Calculated properties

When La$_{4}$Cu$_{3}$RhO$_{12}$ [#14] is calculated with DFT-r2SCAN, the site magnetic moment (max.) is 0.76 μ_B and the volume magnetization μ$_{0M}$ is 0.00 T.
When Ba$_{2}$Ir$_{3}$O$_{10}$ [#12] is calculated with DFT-r2SCAN, the site magnetic moment (max.) is 0.83 μ_B, the volume magnetization μ$_{0M}$ is 0.00 T and the spin polarization ratio at the Fermi energy (absolute value) is 0.00 %.
We ran DFT-HSE06 on MgNiO2 [P4/mmm] and found that its site magnetic moment (max.) is 1.69 μ_B, its volume magnetization μ$_{0M}$ is 0.00 T and its energy of the lowest non-ferromagnetic order relative to the ferromagnetic state is -100 meV per magnetic atom.
We ran r2SCAN+rVV10 on Gd3Al5O12 [Ia-3d] (remark: the magnetic order is undecided) and found that its site magnetic moment (max.) is 6.87 μ_B, its volume magnetization μ$_{0M}$ is 0.00 T and its energy of the lowest non-ferromagnetic order relative to the ferromagnetic state is -1 meV per magnetic atom.
When NiMnAl2O6 [P-1] is calculated with r2SCAN+U (remark: the magnetic order is undecided), the site magnetic moment (max.) is 2.54 μ_B, the volume magnetization μ$_{0M}$ is 0.00 T and the energy of the lowest non-ferromagnetic order relative to the ferromagnetic state is -48.6 meV per magnetic atom.
When CsV$_{7}$O$_{16}$ [#81] is calculated with DFT-r2SCAN (remark: the magnetic order is undecided), the site magnetic moment (max.) is 0.80 μ_B, the volume magnetization μ$_{0M}$ is 0.10 T, the spin polarization ratio at the Fermi energy (absolute value) is 57 % and the energy of the lowest non-ferromagnetic order relative to the ferromagnetic state is 2.5 meV per magnetic atom.
When Ti$_{5}$AlPb$_{2}$ [#123] is calculated with DFT-r2SCAN, the site magnetic moment (max.) is 0.75 μ_B, the volume magnetization μ$_{0M}$ is 0.00 T, the spin polarization ratio at the Fermi energy (absolute value) is 0.00 % and the energy of the lowest non-ferromagnetic order relative to the ferromagnetic state is -10 meV per magnetic atom.
We ran r2SCANh on In8Ga6AlMoF32 [P2/m] (remark: the magnetic order is undecided) and found that its site magnetic moment (max.) is 1.71 μ_B and its volume magnetization μ$_{0M}$ is 0.05 T.
We ran DFT-r2SCAN on CrSn$_{6}$Ge$_{6}$Te$_{13}$ [#1] and found that its site magnetic moment (max.) is 3.44 μ_B, its volume magnetization μ$_{0M}$ is 0.00 T, its spin polarization ratio at the Fermi energy (absolute value) is 0.00 % and its energy of the lowest non-ferromagnetic order relative to the ferromagnetic state is -5 meV per magnetic atom.
When La$_{4}$O$_{4}$(O$_{2}$)$_{3}$ [#12] is calculated with DFT-r2SCAN, the site magnetic moment (max.) is 0.38 μ_B, the volume magnetization μ$_{0M}$ is 0.00 T and the energy of the lowest non-ferromagnetic order relative to the ferromagnetic state is -2 meV per magnetic atom.
When Sr2LaAl2O7 [I4/mmm] is calculated with DFT-r2SCAN (remark: the magnetic order is undecided), the site magnetic moment (max.) is 0.18 μ_B, the volume magnetization μ$_{0M}$ is 0.08 T, the spin polarization ratio at the Fermi energy (absolute value) is 96 % and the energy of the lowest non-ferromagnetic order relative to the ferromagnetic state is 1 meV per magnetic atom.
When KNa11Rh6F36 [P3] is calculated with DFT-r2SCAN (remark: the magnetic order is undecided), the site magnetic moment (max.) is 0.58 μ_B, the volume magnetization μ$_{0M}$ is 0.00 T and the energy of the lowest non-ferromagnetic order relative to the ferromagnetic state is -1 meV per magnetic atom.